1. ZrSSe on GaSe with the S plane at the interface (S-Zr-Se upward), AbbA BaC stacking, site letters run upward, cations lowercase and anions uppercase, layers constrained to equal in-plane lattice constants: HSE06 on r²SCAN+rVV10 geometries (remark: not checked against measurements) valence band maximum relative to the vacuum above (at 0.18 of the way from Γ to K) -6.327 eV, share of the valence band maximum on layer 1 from the bottom 89 %, share of the valence band maximum on layer 2 from the bottom 11 %, conduction band minimum relative to the vacuum above (at M) -5.023 eV, share of the conduction band minimum on layer 1 from the bottom 1 %, share of the conduction band minimum on layer 2 from the bottom 99 %
2. clean monoclinic HfO<sub>2</sub>(001) surface, surface Hf atom (bonded to 6 O, and to O of the adsorbate; 1.2 Å below the adsorbate-free surface's top heavy atom) beside intact adsorbed HCOOH, θ = 0.95 nm⁻²: r²SCAN+rVV10 (remark: the surface is metastable, as it has a lower form; at best metastable, as a reacted form is lower; a bond of the surface opens) shortest bond length Hf-O 1.99 Å, longest bond length Hf-O 2.31 Å, bond length Hf-O (to the adsorbate) 2.28 Å
3. a free-standing (001) film of 6 cation layers cut from polar orthorhombic (Pca21) ZrO2, polar axis c, 1×2 cell, with 1 × (O²⁻ added on the positive face and O²⁻ taken off on the negative face) per 53 Å² cell: LDA on r²SCAN+rVV10 geometries (remark: not checked against measurements; it may have no barrier to the lower form; only metastable) surface energy (mean of both faces) 2.04 J/m2, energy relative to the bulk monoclinic (P21/c) phase 606.2 meV per cation, vacuum level at the polarization's positive face minus that at its negative face -0.52 eV
4. bixbyite indium(III) oxide (Ia-3), Ga<sub>In</sub>–N<sub>O</sub> center, charge 0, spin 1/2, on the In site with 6 O at a mean 2.19 Å, about C1 symmetry, nucleus: In with 5 O at 2.15 to 2.23 Å and 1 N at 2.18 Å, 2.18 Å from the atom with the most spin: DD-PBE0 on HSE06 geometries (remark: the isotropic part lacks core polarization) isotropic ¹¹⁵In hyperfine coupling a -182 MHz, axial ¹¹⁵In hyperfine coupling b (A∥ = a + 2b) -2.14 MHz
5. BAs (F-43m) with Zn on 1.56% of the B sites (5.7×10²⁰ cm⁻³), periodic array of neutral dopants, at the undoped r2SCAN lattice, no spin-orbit coupling: r²SCAN (remark: not checked against measurements) Fermi level below the valence band edge (undoped host with as many holes in rigid bands) 0.252 eV, density of states at the Fermi level (undoped host with as many holes in rigid bands) 3.5e+21 per eV per cm³
6. third intermediate in the aqueous cleavage of the Si-N bond of Si(NHSiH3)2(NH2)-NHSiH3 (a cluster model of silicon nitride) by F⁻ with NH4⁺, 3 further explicit waters, etchant at 1 mol/L, its parts already together, associative path; at this point: adduct: ωB97M-V/SMD//B3LYP-D4 Si-N Wiberg bond order (bond to the leaving group) 0.42, intrinsic atomic orbital charge on the central Si 1.74 e, intrinsic atomic orbital charge on the leaving N -0.96 e, Si-F Wiberg bond order (new bond) 0.45
7. (111) MgO/BeO superlattice in the rock-salt structure, 4/2 cation-layer stacking, stress-free, P21/m symmetry, a<sub>pc</sub> ≤ b<sub>pc</sub> ≤ c<sub>pc</sub>: PBEsol on r²SCAN+rVV10 geometries (remark: this method missed its lab check) optical permittivity along a 3.09, optical permittivity along b 3.09, optical permittivity along c 3.10
8. Cu(111) (clean surface), adsorbed product of the step ZnEt* → Zn* + Et* (earlier: ZnEt2 dissociates at its bond to Et), θ = 1.14 nm⁻²: r²SCAN on r²SCAN+rVV10 geometries (remark: the product may have lower forms) work function with the adsorbate 3.89 eV